Relaxed structures from a DFT study of the reaction N-H* + BCl3 → N-BCl2* + HCl (first ligand exchange) on α-cristobalite SiO2(101) with 4.9 NH2 per nm²

They can include metastable forms, forms that only their symmetry keeps from distorting, and reference structures, such as a clean host or a free molecule. Many lattices were held, and may come from another functional. Learned potentials proposed many of the starting structures, and made any amorphous part.

A slab (1 B, 3 Cl, 24 H, 8 N, 56 O and 32 Si atoms), relaxed in r2SCAN+rVV10 with the first 40 atoms held:
124
Lattice="12.8567 0 0 -2.0524 12.6918 0 0 0 25" pbc="T T F"
H 7.08 2.814 6
H 3.353 5.987 6
H -0.375 9.16 6
H 8.755 12.333 6
H 1.73 0.184 6.474
H 10.859 3.357 6.474
H 7.132 6.53 6.474
H 3.405 9.703 6.474
O 5.86 1.102 7.332
O 2.133 4.275 7.332
O 11.262 7.448 7.332
O 7.535 10.621 7.332
Si 6.589 2.542 7.355
Si 2.862 5.715 7.355
Si -0.866 8.888 7.355
Si 8.264 12.061 7.355
Si 2.254 0.294 7.843
O 9.266 0.518 7.774
Si 11.383 3.467 7.843
O 5.539 3.691 7.774
Si 7.656 6.64 7.843
O 1.812 6.864 7.774
Si 3.929 9.813 7.843
O 10.942 10.037 7.774
O 0 2.816 7.898
O 9.129 5.989 7.898
O 5.402 9.162 7.898
O 1.675 12.335 7.898
Si 5.232 0.017 8.345
O 2.383 1.84 8.29
Si 1.505 3.19 8.345
O 11.512 5.013 8.29
Si 10.634 6.363 8.345
O 7.785 8.186 8.29
Si 6.907 9.536 8.345
O 4.058 11.358 8.29
O 7.806 2.577 8.414
O 4.078 5.75 8.414
O 0.351 8.923 8.414
O 9.48 12.096 8.414
Si 5.379 4.895 8.85
Si 9.105 1.719 8.853
O 10.41 2.674 8.868
O 6.682 5.849 8.866
Si 1.649 8.066 8.85
O 2.955 9.019 8.869
Si 10.777 11.238 8.85
O -0.772 12.19 8.867
O 5.229 0.635 9.842
O 1.564 3.834 9.821
O 10.672 7.002 9.821
O 6.947 10.155 9.834
O 5.188 4.322 10.345
O 1.436 7.488 10.345
O 10.546 10.671 10.343
O 8.916 1.151 10.355
O 0.231 2.087 11.247
Si 4.657 0.388 11.331
Si 0.941 3.538 11.271
O 9.239 5.367 11.301
Si 10.028 6.779 11.276
O 5.52 8.541 11.34
Si 6.336 9.938 11.31
O 1.832 11.658 11.368
O -0.142 4.701 11.601
O 9.038 7.994 11.618
O 5.341 11.167 11.634
O 3.635 1.573 11.744
Si -1.726 10.824 11.844
Si 9.463 1.342 11.867
Si 5.726 4.52 11.86
Si 2.003 7.63 11.855
O -0.259 10.161 11.916
O 10.941 0.714 12.032
O 7.194 3.866 12.033
O 3.475 6.991 11.969
O 9.574 2.902 12.283
O 5.856 6.074 12.282
O 2.097 9.174 12.325
O -1.588 12.379 12.28
O 5.862 0.428 12.405
Si 12.481 1.073 12.363
O 2.097 3.613 12.395
Si 8.722 4.276 12.385
O 11.24 6.77 12.358
Si 4.983 7.436 12.398
O 7.515 9.942 12.417
Si 1.244 10.549 12.395
Si -0.317 5.885 12.684
Si 3.415 2.765 12.823
O 4.698 3.753 12.84
O 0.991 6.796 12.819
Si 8.836 9.088 12.814
Si 5.129 12.268 12.811
O 8.473 0.559 12.878
O 10.14 10.053 12.861
N -0.239 1.861 13.884
N 9.043 4.944 13.929
N 5.161 8.081 13.961
N 1.382 11.162 13.985
H -0.495 3.996 14.082
H 8.786 5.92 14.083
H 4.985 9.075 14.089
N -0.747 4.998 14.187
H 11.063 4.995 14.195
H 0.895 12.034 14.167
H 0.707 1.861 14.266
N 8.616 8.318 14.307
N 4.882 11.527 14.319
N 3.074 2.104 14.363
H 11.979 1.56 14.611
H 3.923 11.446 14.634
H 4.787 7.559 14.743
H 7.675 8.265 14.676
H 1.174 10.508 14.73
H 3.812 1.549 14.781
H 8.812 4.4 14.751
H 2.757 2.786 15.048
H 9.324 8.355 15.025
H 5.52 11.689 15.083
B -0.27 5.481 15.609
Cl 1.561 5.192 15.727
Cl -0.694 7.28 15.756
Cl 11.672 4.462 16.852

A slab (1 B, 2 Cl, 23 H, 8 N, 56 O and 32 Si atoms), relaxed in r2SCAN+rVV10 with the first 40 atoms held:
122
Lattice="12.8567 0 0 -2.0524 12.6918 0 0 0 25" pbc="T T F"
H 7.08 2.814 6
H 3.353 5.987 6
H -0.375 9.16 6
H 8.755 12.333 6
H 1.73 0.184 6.474
H 10.859 3.357 6.474
H 7.132 6.53 6.474
H 3.405 9.703 6.474
O 5.86 1.102 7.332
O 2.133 4.275 7.332
O 11.262 7.448 7.332
O 7.535 10.621 7.332
Si 6.589 2.542 7.355
Si 2.862 5.715 7.355
Si -0.866 8.888 7.355
Si 8.264 12.061 7.355
Si 2.254 0.295 7.843
O 9.267 0.518 7.774
Si 11.383 3.467 7.843
O 5.539 3.691 7.774
Si 7.656 6.64 7.843
O 1.812 6.864 7.774
Si 3.929 9.813 7.843
O 10.941 10.037 7.774
O 0 2.816 7.898
O 9.129 5.989 7.898
O 5.402 9.162 7.898
O 1.675 12.335 7.898
Si 5.232 0.017 8.345
O 2.383 1.84 8.29
Si 1.505 3.19 8.345
O 11.512 5.013 8.29
Si 10.634 6.363 8.345
O 7.785 8.186 8.29
Si 6.907 9.536 8.345
O 4.058 11.358 8.29
O 7.806 2.577 8.414
O 4.078 5.75 8.414
O 0.351 8.923 8.414
O 9.481 12.096 8.414
Si 1.651 8.067 8.849
Si 9.102 1.719 8.851
O 10.409 2.672 8.868
Si 5.378 4.892 8.855
O 6.682 5.847 8.867
O 2.956 9.02 8.868
Si 10.779 11.238 8.851
O -0.774 12.194 8.868
O 5.268 0.659 9.821
O 1.521 3.824 9.829
O 10.671 7.004 9.822
O 6.941 10.171 9.825
O 8.887 1.153 10.349
O 1.451 7.499 10.348
O 10.58 10.66 10.348
O 5.186 4.326 10.358
Si 4.663 0.434 11.295
Si 0.938 3.593 11.311
O 9.288 5.352 11.324
Si 10.05 6.779 11.287
O 5.558 8.528 11.337
Si 6.336 9.946 11.3
O 1.818 11.715 11.322
O 0.14 2.186 11.354
O 3.644 1.639 11.631
O 9.024 7.976 11.621
O 5.314 11.15 11.633
O -0.077 4.8 11.679
Si 2.024 7.694 11.85
Si 9.462 1.318 11.852
Si 5.742 4.504 11.87
Si -1.709 10.828 11.854
O 10.933 0.664 11.954
O 7.219 3.865 12.012
O 3.484 7.028 11.988
O -0.234 10.189 11.984
O 9.59 2.873 12.29
O 5.85 6.058 12.304
O 2.148 9.249 12.272
O -1.598 12.386 12.283
O 5.863 0.453 12.376
Si 12.449 1.06 12.382
O 2.141 3.623 12.383
Si 8.749 4.256 12.39
O 11.251 6.819 12.372
Si 5.004 7.437 12.4
O 7.536 9.976 12.383
Si 1.284 10.617 12.385
Si 3.446 2.752 12.801
Si -0.286 5.978 12.77
Si 8.836 9.095 12.79
Si 5.112 12.271 12.794
O 8.471 0.541 12.871
O 4.747 3.717 12.879
O 1 6.939 12.857
O 10.151 10.044 12.865
N 9.026 4.911 13.947
N 1.507 11.267 13.945
N -0.211 1.67 13.967
N 5.215 8.094 13.96
H 8.796 5.894 14.09
H 5.043 9.09 14.083
H 1.337 12.261 14.085
H 12.266 2.591 14.151
N 3.193 1.983 14.304
N -0.648 5.299 14.32
N 8.587 8.33 14.293
N 4.86 11.521 14.303
H 11.203 5.103 14.397
H 2.207 1.881 14.537
H 7.61 8.223 14.551
H 3.88 11.407 14.551
H 12.407 1.058 14.737
H 8.723 4.372 14.748
H 4.838 7.581 14.746
H 1.173 10.739 14.74
H 3.693 2.35 15.102
H 9.144 8.618 15.084
H 5.402 11.829 15.096
B 0.119 4.956 15.424
Cl 1.856 5.248 15.528
Cl -0.654 4.164 16.818

A slab (1 B, 2 Cl, 23 H, 8 N, 56 O and 32 Si atoms), relaxed in r2SCAN+rVV10 with the first 40 atoms held:
122
Lattice="12.8567 0 0 -2.0524 12.6918 0 0 0 25" pbc="T T F"
H 7.08 2.814 6
H 3.353 5.987 6
H -0.375 9.16 6
H 8.755 12.333 6
H 1.73 0.184 6.474
H 10.859 3.357 6.474
H 7.132 6.53 6.474
H 3.405 9.703 6.474
O 5.86 1.102 7.332
O 2.133 4.275 7.332
O 11.262 7.448 7.332
O 7.535 10.621 7.332
Si 6.589 2.542 7.355
Si 2.862 5.715 7.355
Si -0.866 8.888 7.355
Si 8.264 12.061 7.355
Si 2.254 0.295 7.843
O 9.267 0.518 7.774
Si 11.383 3.467 7.843
O 5.539 3.691 7.774
Si 7.656 6.64 7.843
O 1.812 6.864 7.774
Si 3.929 9.813 7.843
O 10.941 10.037 7.774
O 0 2.816 7.898
O 9.129 5.989 7.898
O 5.402 9.162 7.898
O 1.675 12.335 7.898
Si 5.232 0.017 8.345
O 2.383 1.84 8.29
Si 1.505 3.19 8.345
O 11.512 5.013 8.29
Si 10.634 6.363 8.345
O 7.785 8.186 8.29
Si 6.907 9.536 8.345
O 4.058 11.358 8.29
O 7.806 2.577 8.414
O 4.078 5.75 8.414
O 0.351 8.923 8.414
O 9.481 12.096 8.414
Si 1.651 8.068 8.847
Si 9.103 1.72 8.85
O 10.408 2.673 8.867
Si 5.375 4.892 8.851
O 6.683 5.843 8.868
O 2.956 9.021 8.867
Si 10.779 11.239 8.853
O -0.773 12.192 8.867
O 5.264 0.656 9.824
O 1.536 3.821 9.829
O 10.7 6.973 9.837
O 6.937 10.166 9.829
O 8.888 1.155 10.348
O 5.151 4.325 10.348
O 1.448 7.495 10.342
O 10.571 10.674 10.353
Si 4.659 0.42 11.296
O 0.157 2.163 11.328
Si 0.933 3.582 11.302
O 9.244 5.344 11.304
Si 10.056 6.748 11.292
O 5.55 8.509 11.323
Si 6.331 9.928 11.302
O 1.822 11.697 11.319
O 3.635 1.621 11.641
O 9.05 7.971 11.592
O -0.084 4.784 11.657
O 5.307 11.126 11.65
Si 2.007 7.675 11.849
Si 9.457 1.32 11.854
Si 5.707 4.491 11.857
Si -1.723 10.835 11.864
O 10.93 0.679 11.965
O 7.177 3.829 11.965
O 3.474 7.019 11.991
O -0.248 10.194 11.98
O 9.569 2.885 12.28
Si 8.691 4.236 12.344
O 5.841 6.04 12.301
O 2.124 9.228 12.285
O -1.622 12.386 12.318
O 5.857 0.439 12.378
Si 12.446 1.078 12.391
O 2.12 3.607 12.398
O 11.206 6.726 12.435
Si 4.997 7.424 12.393
O 7.529 9.938 12.388
Si 1.273 10.605 12.383
Si 3.427 2.736 12.806
Si -0.297 5.912 12.807
O 0.987 6.903 12.841
Si 8.841 9.067 12.776
Si 5.109 12.262 12.799
O 8.468 0.528 12.858
O 4.724 3.707 12.876
O 10.142 10.031 12.866
N 8.804 4.963 13.917
H 8.794 5.991 13.927
N 5.226 8.082 13.948
N 1.491 11.261 13.942
N -0.224 1.744 13.952
H 12.353 2.716 14.072
H 5.049 9.075 14.085
H 1.297 12.253 14.071
N 3.172 1.994 14.317
N -0.509 5.19 14.338
N 8.599 8.253 14.254
N 4.864 11.53 14.318
H 7.63 8.164 14.546
H 2.2 1.906 14.598
H 3.887 11.421 14.576
H 12.284 1.2 14.731
H 4.898 7.557 14.748
H 1.142 10.737 14.733
H 0.3 5.113 14.937
H 11.539 5.461 14.88
H 9.206 8.43 15.039
H 3.772 2.223 15.094
H 5.412 11.854 15.101
B 8.912 4.395 15.179
Cl 8.84 2.656 15.459
Cl 9.161 5.436 16.603

A slab (1 B, 2 Cl, 23 H, 8 N, 56 O and 32 Si atoms), relaxed in r2SCAN+rVV10 with the first 40 atoms held:
122
Lattice="12.8567 0 0 -2.0524 12.6918 0 0 0 25" pbc="T T F"
H 7.08 2.814 6
H 3.353 5.987 6
H -0.375 9.16 6
H 8.755 12.333 6
H 1.73 0.184 6.474
H 10.859 3.357 6.474
H 7.132 6.53 6.474
H 3.405 9.703 6.474
O 5.86 1.102 7.332
O 2.133 4.275 7.332
O 11.262 7.448 7.332
O 7.535 10.621 7.332
Si 6.589 2.542 7.355
Si 2.862 5.715 7.355
Si -0.866 8.888 7.355
Si 8.264 12.061 7.355
Si 2.254 0.295 7.843
O 9.267 0.518 7.774
Si 11.383 3.467 7.843
O 5.539 3.691 7.774
Si 7.656 6.64 7.843
O 1.812 6.864 7.774
Si 3.929 9.813 7.843
O 10.941 10.037 7.774
O 0 2.816 7.898
O 9.129 5.989 7.898
O 5.402 9.162 7.898
O 1.675 12.335 7.898
Si 5.232 0.017 8.345
O 2.383 1.84 8.29
Si 1.505 3.19 8.345
O 11.512 5.013 8.29
Si 10.634 6.363 8.345
O 7.785 8.186 8.29
Si 6.907 9.536 8.345
O 4.058 11.358 8.29
O 7.806 2.577 8.414
O 4.078 5.75 8.414
O 0.351 8.923 8.414
O 9.481 12.096 8.414
Si 9.101 1.717 8.843
Si 1.651 8.069 8.846
Si 10.779 11.239 8.85
O 10.407 2.671 8.868
Si 5.381 4.892 8.854
O 6.682 5.85 8.866
O 2.955 9.021 8.867
O -0.774 12.195 8.867
O 5.267 0.66 9.823
O 1.53 3.815 9.835
O 10.653 6.987 9.838
O 6.943 10.179 9.819
O 8.865 1.111 10.32
O 1.442 7.499 10.342
O 10.581 10.666 10.345
O 5.225 4.308 10.355
Si 4.663 0.441 11.298
O 0.118 2.17 11.324
Si 0.92 3.574 11.305
Si 10.04 6.784 11.316
O 5.517 8.572 11.322
Si 6.327 9.973 11.292
O 1.816 11.724 11.328
O 9.279 5.351 11.352
O 3.647 1.653 11.631
O 5.321 11.194 11.611
O -0.089 4.782 11.675
O 9.032 7.983 11.676
Si 9.463 1.291 11.808
Si 2.013 7.696 11.843
O 10.927 0.623 11.903
Si 5.733 4.53 11.878
Si -1.709 10.833 11.852
O 3.475 7.033 11.977
O -0.235 10.191 11.975
O 7.203 3.889 12.118
O 9.62 2.865 12.162
O 5.849 6.095 12.247
O 2.141 9.249 12.27
O -1.584 12.394 12.281
O 5.854 0.467 12.39
Si 12.429 1.045 12.354
O 2.093 3.591 12.415
Si 8.755 4.214 12.374
O 11.241 6.804 12.411
Si 4.993 7.464 12.38
O 7.522 9.998 12.376
Si 1.28 10.618 12.383
Si 3.434 2.76 12.801
Si -0.293 5.948 12.778
O 0.989 6.932 12.841
Si 8.817 9.133 12.825
Si 5.114 12.292 12.792
O 8.471 0.569 12.862
O 4.703 3.762 12.861
O 10.148 10.064 12.859
N 12.555 1.675 13.943
N 5.216 8.101 13.939
N 1.494 11.264 13.946
N 9.126 4.735 13.985
H 12.031 2.528 14.114
H 10.145 4.808 14.104
H 5.019 9.086 14.102
H 1.303 12.255 14.084
N 3.213 2.017 14.318
N -0.605 5.191 14.29
N 4.867 11.537 14.294
N 8.507 8.563 14.381
H 2.254 1.936 14.635
H 0.129 4.568 14.61
H 7.567 8.23 14.564
H 3.9 11.453 14.589
H 12.354 1.019 14.688
H 4.985 7.543 14.748
H 1.161 10.732 14.738
H 9.2 8.099 14.946
H 3.84 2.242 15.076
B 8.428 5.101 15.122
H -0.859 5.801 15.06
H 5.486 11.729 15.066
Cl 6.679 4.976 15.291
Cl 9.327 5.715 16.54

A slab (1 B, 2 Cl, 23 H, 8 N, 56 O and 32 Si atoms), relaxed in r2SCAN+rVV10 with the first 40 atoms held:
122
Lattice="12.8567 0 0 -2.0524 12.6918 0 0 0 25" pbc="T T F"
H 7.08 2.814 6
H 3.353 5.987 6
H -0.375 9.16 6
H 8.755 12.333 6
H 1.73 0.184 6.474
H 10.859 3.357 6.474
H 7.132 6.53 6.474
H 3.405 9.703 6.474
O 5.86 1.102 7.332
O 2.133 4.275 7.332
O 11.262 7.448 7.332
O 7.535 10.621 7.332
Si 6.589 2.542 7.355
Si 2.862 5.715 7.355
Si -0.866 8.888 7.355
Si 8.264 12.061 7.355
Si 2.254 0.294 7.843
O 9.266 0.518 7.774
Si 11.383 3.467 7.843
O 5.539 3.691 7.774
Si 7.656 6.64 7.843
O 1.812 6.864 7.774
Si 3.929 9.813 7.843
O 10.942 10.037 7.774
O 0 2.816 7.898
O 9.129 5.989 7.898
O 5.402 9.162 7.898
O 1.675 12.335 7.898
Si 5.232 0.017 8.345
O 2.383 1.84 8.29
Si 1.505 3.19 8.345
O 11.512 5.013 8.29
Si 10.634 6.363 8.345
O 7.785 8.186 8.29
Si 6.907 9.536 8.345
O 4.058 11.358 8.29
O 7.806 2.577 8.414
O 4.078 5.75 8.414
O 0.351 8.923 8.414
O 9.48 12.096 8.414
Si 1.651 8.067 8.849
Si 9.103 1.719 8.851
O 10.409 2.672 8.868
Si 5.378 4.892 8.854
O 6.682 5.848 8.868
O 2.956 9.02 8.868
Si 10.779 11.238 8.851
O -0.774 12.194 8.868
O 5.271 0.657 9.823
O 1.523 3.821 9.831
O 10.67 7.005 9.822
O 6.942 10.17 9.826
O 8.886 1.153 10.348
O 1.449 7.499 10.348
O 10.579 10.66 10.347
O 5.186 4.326 10.357
Si 4.666 0.43 11.296
Si 0.939 3.587 11.313
O 9.295 5.348 11.325
Si 10.053 6.777 11.289
O 5.559 8.525 11.338
Si 6.338 9.944 11.301
O 1.821 11.711 11.322
O 0.139 2.182 11.352
O 3.648 1.636 11.633
O 9.026 7.972 11.629
O 5.317 11.148 11.636
O -0.074 4.796 11.681
Si 9.465 1.315 11.85
Si 2.026 7.691 11.849
O 10.935 0.659 11.948
Si 5.746 4.501 11.867
Si -1.706 10.826 11.852
O 7.223 3.863 12.006
O 3.486 7.023 11.979
O -0.232 10.185 11.976
O 9.594 2.87 12.291
O 5.853 6.055 12.304
O 2.15 9.245 12.275
O -1.593 12.384 12.283
O 5.863 0.448 12.381
Si 12.45 1.055 12.381
O 2.14 3.613 12.388
Si 8.752 4.252 12.388
O 11.256 6.818 12.37
Si 5.004 7.433 12.398
O 7.537 9.973 12.385
Si 1.285 10.612 12.384
Si 3.45 2.748 12.803
Si -0.283 5.975 12.77
Si 8.839 9.095 12.794
Si 5.115 12.269 12.797
O 8.475 0.538 12.87
O 4.752 3.713 12.875
O 1.005 6.935 12.858
O 10.155 10.043 12.864
N 9.023 4.905 13.947
N 1.499 11.261 13.945
N -0.217 1.662 13.967
N 5.207 8.087 13.959
H 8.784 5.886 14.091
H 5.021 9.08 14.086
H 1.31 12.252 14.088
H 12.227 2.566 14.165
N 3.203 1.988 14.31
N -0.649 5.297 14.32
N 8.593 8.343 14.303
N 4.867 11.527 14.309
H 11.203 5.1 14.394
H 2.226 1.926 14.582
H 7.62 8.247 14.579
H 3.893 11.43 14.581
H 12.433 1.033 14.733
H 8.721 4.362 14.745
H 4.839 7.565 14.744
H 1.175 10.725 14.738
H 3.761 2.304 15.09
H 9.175 8.607 15.083
H 5.444 11.798 15.09
B 0.118 4.942 15.42
Cl 1.852 5.242 15.531
Cl -0.656 4.124 16.8

A slab (1 B, 2 Cl, 23 H, 8 N, 56 O and 32 Si atoms), relaxed in r2SCAN+rVV10 with the first 40 atoms held:
122
Lattice="12.8567 0 0 -2.0524 12.6918 0 0 0 25" pbc="T T F"
H 7.08 2.814 6
H 3.353 5.987 6
H -0.375 9.16 6
H 8.755 12.333 6
H 1.73 0.184 6.474
H 10.859 3.357 6.474
H 7.132 6.53 6.474
H 3.405 9.703 6.474
O 5.86 1.102 7.332
O 2.133 4.275 7.332
O 11.262 7.448 7.332
O 7.535 10.621 7.332
Si 6.589 2.542 7.355
Si 2.862 5.715 7.355
Si -0.866 8.888 7.355
Si 8.264 12.061 7.355
Si 2.254 0.295 7.843
O 9.267 0.518 7.774
Si 11.383 3.467 7.843
O 5.539 3.691 7.774
Si 7.656 6.64 7.843
O 1.812 6.864 7.774
Si 3.929 9.813 7.843
O 10.941 10.037 7.774
O 0 2.816 7.898
O 9.129 5.989 7.898
O 5.402 9.162 7.898
O 1.675 12.335 7.898
Si 5.232 0.017 8.345
O 2.383 1.84 8.29
Si 1.505 3.19 8.345
O 11.512 5.013 8.29
Si 10.634 6.363 8.345
O 7.785 8.186 8.29
Si 6.907 9.536 8.345
O 4.058 11.358 8.29
O 7.806 2.577 8.414
O 4.078 5.75 8.414
O 0.351 8.923 8.414
O 9.481 12.096 8.414
Si 5.376 4.895 8.845
Si 1.649 8.066 8.85
Si 10.776 11.237 8.849
Si 9.105 1.72 8.855
O 10.411 2.673 8.867
O 6.682 5.846 8.867
O 2.954 9.021 8.868
O -0.772 12.188 8.868
O 5.252 0.639 9.837
O 1.566 3.82 9.83
O 10.674 6.986 9.831
O 6.947 10.165 9.828
O 5.148 4.323 10.335
O 1.443 7.496 10.347
O 10.543 10.66 10.338
O 8.916 1.162 10.362
Si 4.669 0.371 11.314
O 0.24 2.087 11.272
Si 0.954 3.537 11.29
O 9.271 5.343 11.324
Si 10.066 6.751 11.305
O 5.548 8.515 11.32
Si 6.343 9.923 11.301
O 1.842 11.644 11.326
O -0.105 4.705 11.638
O 5.327 11.132 11.64
O 3.64 1.551 11.718
O 9.066 7.965 11.651
Si 5.735 4.498 11.832
Si -1.723 10.81 11.835
Si 9.459 1.339 11.877
O 7.199 3.834 11.922
Si 2.01 7.638 11.856
O -0.252 10.15 11.902
O 10.94 0.71 12.029
O 3.484 6.996 11.967
O 9.555 2.885 12.336
O 5.859 6.047 12.279
O 2.117 9.184 12.328
O -1.583 12.366 12.266
O 5.859 0.404 12.406
Si 12.48 1.056 12.365
O 2.123 3.59 12.411
Si 8.698 4.264 12.393
O 11.278 6.758 12.382
Si 5.001 7.418 12.38
O 7.532 9.939 12.394
Si 1.251 10.551 12.366
Si 3.444 2.736 12.802
O 4.727 3.722 12.834
Si -0.287 5.864 12.754
O 1.008 6.829 12.839
Si 8.844 9.082 12.816
Si 5.128 12.243 12.807
O 8.475 0.524 12.874
O 10.153 10.042 12.866
N -0.244 1.796 13.908
N 8.833 4.944 13.935
N 5.194 8.076 13.941
N 1.377 11.206 13.945
H -0.503 3.999 14.14
H 8.622 5.926 14.083
H 4.995 9.066 14.069
H 0.873 12.076 14.091
N -0.523 5.02 14.241
H 0.699 1.787 14.292
N 3.144 2.03 14.338
N 8.562 8.376 14.325
N 4.874 11.502 14.319
H 11.964 1.48 14.619
H 3.91 11.438 14.625
H 3.894 1.437 14.68
H 4.854 7.547 14.732
H 7.607 8.305 14.652
H 1.147 10.57 14.7
H 8.7 4.398 14.772
H 2.91 2.687 15.074
H 9.256 8.322 15.052
H 5.501 11.691 15.086
B 11.858 5.494 15.449
Cl -1.133 7.236 15.766
Cl 11.404 4.387 16.759
